Computed values

[ωB97X-D3(BJ)] gaseous TaCl2(OH)⁻, doublet, anion of: dichloro(hydroxo)tantalum: Hirshfeld charge on the Ta atom = -0.04 e, Hirshfeld charge on each Cl atom = -0.34 e, Hirshfeld charge on the hydroxo ligand = -0.28 e, Hirshfeld spin population on the Ta atom = 0.89, Hirshfeld spin population on each Cl atom = 0.06, Hirshfeld spin population on the hydroxo ligand = 0.00
[r²SCAN + one-dimensional multiphonon theory with HSE06 coupling] monoclinic hafnium(IV) oxide, B in an interstitial position (B_i), total spin moment of 1 μB in the -2 charge state and 0 μB in the -3 charge state, with a metastable structure in the -3 charge state (remark: one charge is never the lowest (negative U); such values missed their lab check badly, and real capture can be far faster): direct multiphonon capture cross-section at 300 K (electron capture at charge -2) = 1e-19 cm²
[r²SCAN+rVV10] HBr on clean α-MoO3(010), associative (non-dissociative) adsorption at 0.77 nm⁻²: shortest nonbonded distance from adsorbate Br to surface O = 3.16 Å, largest change in Br-H bond length on adsorption = 0.002 Å
[transition-state theory with Eckart tunneling on ωB97M-V//ωB97X-D3(BJ)] the gas-phase protolysis Ir(EtCp)(cod) + HCl → Ir(cod)Cl + EtCpH, EtCpH: 1-ethylcyclopentadiene, cod: 1,5-cyclooctadiene (remark: this method missed its lab check on rates): log10 of the rate constant in cm³ molecule⁻¹ s⁻¹ (100 °C, high-pressure limit) = -28.3, log10 of the rate constant in cm³ molecule⁻¹ s⁻¹ (200 °C, high-pressure limit) = -25.2, log10 of the rate constant in cm³ molecule⁻¹ s⁻¹ (300 °C, high-pressure limit) = -23.1, log10 of the rate constant in cm³ molecule⁻¹ s⁻¹ (400 °C, high-pressure limit) = -21.7
[ωB97M-V//ωB97X-D3(BJ)] gas-phase dissociative ionization e⁻ + Ir(allyl)2 → Ir(allyl)⁺ + allyl + 2 e⁻ (remark: not checked against measurements): thermochemical threshold energy at 0 K = 10.54 eV
[r2SCAN] amorphous InGaZnO4 of low density (5.24 g/cm³), O atom (bonded to 3 In and 1 Zn at 2.05 to 2.33 Å), defect-free, quenched sample 6 (remark: such values missed their lab check; a learned potential made the glass; the sign means little, as η is near 1): quadrupole coupling C_Q of ¹⁷O = 2.50 MHz, field-gradient asymmetry η = 0.92
[r2SCAN] O-site N dopant in amorphous InGaZnO (In/Ga/Zn = 4/2/3), charge -1, as a nitride ion, with N bonded to In at 2.09 Å, In at 2.10 Å, In at 2.14 Å, Zn at 2.23 Å (remark: a learned potential made the glass): highest harmonic wavenumber of the defect's atoms, with the host held = 617 cm-1, Bader charge of that N = -1.50 e
[ωB97M-V//ωB97X-D3(BJ)] gas-phase dissociative ionization e⁻ + SiH2(NMe2) → SiH2 + NMe2⁺ + 2 e⁻ (remark: not checked against measurements; a ground state's spin is unsure; the ion is taken intact, though it has a lower isomer): thermochemical threshold energy at 0 K = 11.68 eV
[ωB97M-V//ωB97X-D3(BJ)] gaseous GeMe2(NHtBu), name: (tert-butylamido)dimethylgermanium (remark: not checked against measurements): adiabatic electron affinity = 1.35 eV
[ωB97M-V/SMD//B3LYP-D4] the aqueous cleavage of the Si-Br bond of SiH(SiH3)2-Br (a cluster model of silicon after a halogen's etch) by acid hydrolysis with H3O⁺, 3 further explicit waters, etchant at 1 mol/L, associative path (remark: this method missed its lab check; no saddle was found, so a constrained structure stands in for it; probably too high, as the hydronium must stay beside the bond): Gibbs energy of the first transition state relative to the separated reactants (Si-O forms, 25 °C) = 54.6 kJ/mol
[HSE06 on r²SCAN geometries] amorphous indium gallium zinc oxide with an atomic ratio of In:Ga:Zn = 1:1:4, Zn atom (neighbours O at 2.02, 2.03, 2.03 and 2.07 Å; nearest metal Zn at 2.88 Å; 1.96 Å from the defect) at an O vacancy (charge +1; the missing O was bonded to 1 Ga and 2 Zn; nearest metals Ga at 1.8 Å, Zn at 2.0 Å, Zn at 2.3 Å, Zn at 3.1 Å and Zn at 3.1 Å) (remark: a learned potential made the glass; this form is never the stable one in HSE06): net s spin on the atom (in its PAW sphere) = 0.006 electrons, net p spin on the atom (in its PAW sphere) = 0.010 electrons, net d spin on the atom (in its PAW sphere) = 0.011 electrons
[r²SCAN+rVV10] bare a-Al2O3, reaction AlCl3* + CO(g) → AlCl3(CO)* at a top Al atom (originally bonded to 3 O), simulation cell with a 1.11 nm² cross-section parallel to the surface (remark: not checked against measurements; a state may be metastable; one patch of a glass that a learned potential made): reaction energy of the ligand's uptake = -0.17 eV
[r2SCAN] cubic germanium (Ge) [Fd-3m], relaxed (111)[11-2] shear, constant hydrostatic P = 4 GPa, stress and strain measured from the pressurized state: strain normal to the plane (at 21% shear strain) = 0.2 %, strain normal to the plane (at 24.5% shear strain) = 0.1 %, strain normal to the plane (at 28% shear strain) = 0.0 %, strain normal to the plane (at 31.5% shear strain) = -0.2 %, strain normal to the plane (at 35% shear strain) = -0.5 %
[RPBE ΔSCF on r²SCAN+rVV10 geometries] pristine NiSi(010) in the Pnma setting with b as the smallest lattice parameter, Cl atom (bonded to Mo) of intact adsorbed MoOCl4, 0.89 nm⁻² coverage (remark: its lab check passed, but had no case like this; the thin slab distorts; the surface is metastable, as it has a lower form; at best metastable, as a reacted form is lower; a charge-transfer final state, so the main line may lie higher): core-level Cl 2p3/2 binding energy (from the Fermi level, calibrated to one measured line) = 197.55 eV
[harmonic transition-state theory on rev-vdW-DF2] reaction cyclo[C(CH3)(O)CHCHCHCH]* → (MeCp)* + O* on Ru(0001) (remark: this method missed its lab check on barriers): log10 of the forward rate constant in s⁻¹ (200 °C) = 11.5, log10 of the forward rate constant in s⁻¹ (300 °C) = 11.7, log10 of the forward rate constant in s⁻¹ (400 °C) = 11.9, log10 of the backward rate constant in s⁻¹ (300 °C, per site at unit coverages) = -1.6
[r2SCAN] monoclinic P21/c HfO2 with 3.12% cation-site Ba doping and 1.56% of O sites vacant for charge compensation, on a (001) polar-phase template at +1% epitaxial strain, in its own energetically favored orientation, one Hf31BaO63 quasirandom configuration (remark: not checked against measurements): energy relative to the polar Pca21 film = -40.1 meV per formula unit